Calculated properties

Crystal & Space group & Theory & Remark & Result \\
\hline
monoclinic GaNa$_{4}$I$_{5}$ & C2/m & PBEsol & - & reciprocal of the direction-averaged inverse hole effective mass 0.999 m0; Hill-averaged shear modulus G$_{H}$ 8.96 GPa; E$_{VRH}$ 23.03 GPa; Hill-averaged Poisson ratio 0.284; longitudinal sound velocity v$_{l}$ (polycrystalline) 2.729 km/s; aggregate shear-wave velocity V$_{S}$ 1.498 km/s \\
triclinic Pb$_{2}$SrBaBr$_{8}$ & P$\bar{1}$ & r²SCAN+rVV10 & - & reciprocal of the direction-averaged inverse hole effective mass 1.132 m0; highest Gamma-point phonon wavenumber of the calculated cell 157.3 cm-1; mixing enthalpy with respect to C2/m SrPbBr$_{4}$ and C2/m BaPbBr$_{4}$ 1.798 meV atom⁻¹ \\
triclinic Al$_{2}$Au$_{2}$Se$_{3}$S & P1 & PBEsol & - & reciprocal of the direction-averaged inverse hole effective mass 0.364 m0; Hill-averaged shear modulus G$_{H}$ 27.15 GPa; E$_{VRH}$ 71.97 GPa; highest Gamma-point phonon wavenumber of the calculated cell 409.9 cm-1; mixing enthalpy with respect to P2/c AuAlS$_{2}$ and P2/c AuAlSe$_{2}$ 6.685 meV atom⁻¹; Hill-averaged Poisson ratio 0.326 \\
monoclinic Cd$_{2}$AuAgCs$_{2}$Se$_{4}$ & C2/m & PBEsol+D3 & - & reciprocal of the direction-averaged inverse hole effective mass 0.757 m0 \\
monoclinic SrGeAs$_{2}$O$_{8}$ & C2/m & PBEsol & doubtful & reciprocal of the direction-averaged inverse hole effective mass 1.988 m0 \\
trigonal Pb$_{3}$S$_{2}$Se & P$\bar{3}$m1 & r²SCAN & doubtful & reciprocal of the direction-averaged inverse hole effective mass 0.144 m0 \\
RhSc2AlS6 & R-3 & vdW-DF2 & - & reciprocal of the direction-averaged inverse hole effective mass 0.825 m0; Hill-averaged shear modulus G$_{H}$ 35.19 GPa; E$_{VRH}$ 89.41 GPa; elastic stiffness constant C$_{11}$ 120.5 GPa; elastic stiffness constant C$_{12}$ 38.98 GPa; elastic stiffness constant C$_{13}$ 42.28 GPa \\
rhombohedral Al$_{5}$P$_{3}$As$_{2}$ & R3m & BEEF-vdW & - & reciprocal of the direction-averaged inverse hole effective mass 0.365 m0 \\
NaScIn2Cl6 & R3 & rev-vdW-DF2 & doubtful & reciprocal of the direction-averaged inverse hole effective mass 1.118 m0 \\
orthorhombic CsPSSe$_{2}$ & Immm & r²SCAN & - & reciprocal of the direction-averaged inverse hole effective mass 1.004 m0 \\
tetragonal AlPt$_{2}$Ti$_{2}$Sb & I$\bar{4}$2d & LDA & doubtful & reciprocal of the direction-averaged inverse hole effective mass 1.248 m0 \\
monoclinic Pb$_{2}$SrTl$_{2}$Se$_{4}$ & C2/m & TASK & - & reciprocal of the direction-averaged inverse hole effective mass 1.352 m0 \\
monoclinic La$_{4}$Ba$_{2}$S$_{5}$O$_{3}$ & Cm & r²SCAN & - & reciprocal of the direction-averaged inverse hole effective mass 1.517 m0; highest Gamma-point phonon wavenumber of the calculated cell 408.4 cm-1 \\
Ca4N2ClI & R-3m & r²SCAN & - & reciprocal of the direction-averaged inverse hole effective mass 0.787 m0 \\
Li3CuCl4 & R3m & LDA & - & reciprocal of the direction-averaged inverse hole effective mass 1.318 m0; Hill-averaged shear modulus G$_{H}$ 7.11 GPa; E$_{VRH}$ 20.13 GPa; elastic stiffness constant C$_{11}$ 54.17 GPa; elastic stiffness constant C$_{12}$ 37.33 GPa \\
trigonal ZnHgCd$_{2}$Se$_{4}$ & P3m1 & r²SCAN+D3(BJ) & - & reciprocal of the direction-averaged inverse hole effective mass 0.175 m0 \\